DFT results

We ran r2SCAN meta-GGA on tetragonal SiGe (I-4m2) and found that its lattice constant a is 3.927 Å, its lattice constant c is 16.62 Å, its density is 3.913 g/cm³ and its mean distance to the nearest neighbour is 2.393 Å.